Calculated properties

Task: estimate the r²SCAN+rVV10 shifted to the HSE06 gap result for MgBrCl in C2/m.
Answer: refractive index at 589 nm for light polarized almost perpendicular to the bc plane 1.79, n at 589 nm along the indicatrix axis 6° from the crystallographic c axis 1.81 and refractive index n along [010] at λ = 589 nm 1.81

Q: What does r²SCAN shifted to the HSE06 gap give for AgO2Pd in C2/m, #12?
A: The n(589 nm) at 52° from the a axis is 3.44, the refractive index n along [010] at λ = 589 nm is 3.57 and the n at 589 nm along the indicatrix axis 25° from the crystallographic c axis is 3.59.

Q: What does r²SCAN+rVV10 shifted to the HSE06 gap give for Cs2Na2Te4Zr in C222, #21?
A: The refractive index along the a axis at 589 nm is 2.36, the refractive index n along [010] at λ = 589 nm is 2.43 and the n_c(589 nm) is 2.31.

Task: estimate the r²SCAN+rVV10 shifted to the HSE06 gap result for AuCsS3U in Cmcm, #63.
Answer: refractive index along the a axis at 589 nm 2.63, refractive index n along [010] at λ = 589 nm 2.26 and n_c(589 nm) 2.81

Task: estimate the r²SCAN shifted to the HSE06 gap result for Ba3CdTc2O9 in P-3m1.
Answer: ordinary index n_o at 589 nm (E ⊥ c) 1.28 and n_c(589 nm) 1.19

Task: estimate the r²SCAN shifted to the HSE06 gap result for In5S7Tl in P2_1/m, #11.
Answer: refractive index n along [010] at λ = 589 nm 3.01, n at 589 nm along the indicatrix axis 43° from the crystallographic c axis 3.03 and n(589 nm) at 30° from the a axis 3.11

Task: estimate the r²SCAN shifted to the HSE06 gap result for Au2MgO4 in I4_1/a, #88.
Answer: ordinary index n_o at 589 nm (E ⊥ c) 2.60 and n_c(589 nm) 2.79

Task: estimate the r²SCAN shifted to the HSE06 gap result for Fe2O3Pr2Se2 in I4/mmm, #139.
Answer: ordinary index n_o at 589 nm (E ⊥ c) 2.49 and n_c(589 nm) 2.29

Task: estimate the r²SCAN+rVV10 shifted to the HSE06 gap result for BaCdK2P2 in Pmc2_1, #26.
Answer: refractive index along the a axis at 589 nm 3.44, refractive index n along [010] at λ = 589 nm 3.13 and n_c(589 nm) 3.17

Q: What does r²SCAN+rVV10 shifted to the HSE06 gap give for C4H4N2NiO10V4 in Cmcm, #63?
A: The refractive index along the a axis at 589 nm is 2.30, the refractive index n along [010] at λ = 589 nm is 2.32 and the n_c(589 nm) is 2.92.

Q: What does r²SCAN shifted to the HSE06 gap give for CsK(H6TeO6)(SO4) in P21/c?
A: The refractive index n along [010] at λ = 589 nm is 1.58, the n at 589 nm along the indicatrix axis 17° from the crystallographic c axis is 1.58 and the n(589 nm) at 19° from the a axis is 1.59.

Task: estimate the r²SCAN+rVV10 shifted to the HSE06 gap result for HSi3 in R-3m, #166.
Answer: ordinary index n_o at 589 nm (E ⊥ c) 3.33 and n_c(589 nm) 2.88

Task: estimate the r²SCAN shifted to the HSE06 gap result for NpO6Sc2 in P4_2/mnm, #136.
Answer: ordinary index n_o at 589 nm (E ⊥ c) 2.16 and n_c(589 nm) 2.30

Task: estimate the r²SCAN+rVV10 shifted to the HSE06 gap result for C13H18BF4NO2 in P2_1, #4.
Answer: refractive index n along [010] at λ = 589 nm 1.57, n(589 nm) at 33° from the a axis 1.62 and n at 589 nm along the indicatrix axis 34° from the crystallographic c axis 1.69

Task: estimate the r²SCAN+rVV10 shifted to the HSE06 gap result for C20H14Cl6Hg3N4 in P-1.
Answer: n(589 nm) at 22° from the a axis 1.79, RI at 589 nm (vibration direction 24° from b) 2.04 and n at 589 nm along the indicatrix axis 21° from the crystallographic c axis 2.57

Q: What does r²SCAN+rVV10 shifted to the HSE06 gap give for RbNaPuCl6 in P-31c?
A: The ordinary index n_o at 589 nm (E ⊥ c) is 1.69 and the n_c(589 nm) is 1.67.

Q: What does r²SCAN+rVV10 shifted to the HSE06 gap give for BaAg2TiSe3S in P1?
A: The n at 589 nm along the indicatrix axis 50° from the crystallographic c axis is 2.89, the RI at 589 nm (vibration direction 45° from b) is 3.13 and the n(589 nm) at 40° from the a axis is 3.30.

Task: estimate the r²SCAN shifted to the HSE06 gap result for BiLaO3 in C2/c, #15.
Answer: refractive index n along [010] at λ = 589 nm 2.07, n(589 nm) at 50° from the a axis 2.11 and n at 589 nm along the indicatrix axis 31° from the crystallographic c axis 2.13

Q: What does r²SCAN+rVV10 shifted to the HSE06 gap give for PSbSr2Zn in Cmc2_1, #36?
A: The refractive index along the a axis at 589 nm is 3.95, the refractive index n along [010] at λ = 589 nm is 3.46 and the n_c(589 nm) is 3.73.

Q: What does r²SCAN shifted to the HSE06 gap give for Na2ZnP2O7 in P42/mnm?
A: The ordinary index n_o at 589 nm (E ⊥ c) is 1.56 and the n_c(589 nm) is 1.57.

Q: What does r²SCAN+rVV10 shifted to the HSE06 gap give for C7H8O9PbS in P-1, #2?
A: The n(589 nm) at 34° from the a axis is 1.64, the n at 589 nm along the indicatrix axis 24° from the crystallographic c axis is 1.92 and the RI at 589 nm (vibration direction 32° from b) is 2.04.

Q: What does r²SCAN shifted to the HSE06 gap with spin–orbit coupling give for AcH4Ir in C2/c, #15?
A: The n(589 nm) at 36° from the a axis is 2.93, the refractive index n along [010] at λ = 589 nm is 3.11 and the n at 589 nm along the indicatrix axis 21° from the crystallographic c axis is 4.10.

Q: What does r²SCAN shifted to the HSE06 gap give for CsTa(PO4)2 in C2/m?
A: The refractive index n along [010] at λ = 589 nm is 1.68, the n at 589 nm along the indicatrix axis 32° from the crystallographic c axis is 1.68 and the n(589 nm) at 36° from the a axis is 1.70.

Q: What does r²SCAN+rVV10 shifted to the HSE06 gap give for Cd3Sb3Tl2 in C2/m, #12?
A: The refractive index n along [010] at λ = 589 nm is 4.95, the n_c(589 nm) is 4.80 and the RI (589 nm, ⊥ bc plane) is 5.37.

Q: What does r²SCAN shifted to the HSE06 gap give for Ba2NpF8 in C2/m?
A: The refractive index n along [010] at λ = 589 nm is 1.58, the n(589 nm) at 43° from the a axis is 1.59 and the n at 589 nm along the indicatrix axis 23° from the crystallographic c axis is 1.59.

Q: What does r²SCAN shifted to the HSE06 gap give for BaGeB2S6 in P1?
A: The n(589 nm) at 28° from the a axis is 2.46, the RI at 589 nm (vibration direction 30° from b) is 2.47 and the n at 589 nm along the indicatrix axis 36° from the crystallographic c axis is 2.57.

Q: What does r²SCAN+rVV10 shifted to the HSE06 gap give for Se3TlYZn in Cmcm, #63?
A: The refractive index along the a axis at 589 nm is 2.91, the refractive index n along [010] at λ = 589 nm is 2.86 and the n_c(589 nm) is 2.86.

Task: estimate the r²SCAN+rVV10 shifted to the HSE06 gap result for As2Se3 in P-1, #2.
Answer: n at 589 nm along the indicatrix axis 37° from the crystallographic c axis 3.11, RI at 589 nm (vibration direction 27° from b) 3.25 and n(589 nm) at 25° from the a axis 3.33

Q: What does r²SCAN+rVV10 shifted to the HSE06 gap give for F8In2Zn3 in C2/m, #12?
A: The refractive index at 589 nm for light polarized almost perpendicular to the bc plane is 1.73, the n at 589 nm along the indicatrix axis 7° from the crystallographic c axis is 1.85 and the refractive index n along [010] at λ = 589 nm is 1.89.

Q: What does r²SCAN shifted to the HSE06 gap with spin–orbit coupling give for MgZnTe2 in P3m1?
A: The ordinary index n_o at 589 nm (E ⊥ c) is 2.76 and the n_c(589 nm) is 2.71.

Task: estimate the r²SCAN shifted to the HSE06 gap result for AlCsMo2O8 in P-3m1, #164.
Answer: ordinary index n_o at 589 nm (E ⊥ c) 1.83 and n_c(589 nm) 1.86

Q: What does r²SCAN+rVV10 shifted to the HSE06 gap give for CsLiP2S8U in R-3c, #167?
A: The ordinary index n_o at 589 nm (E ⊥ c) is 2.20 and the n_c(589 nm) is 2.28.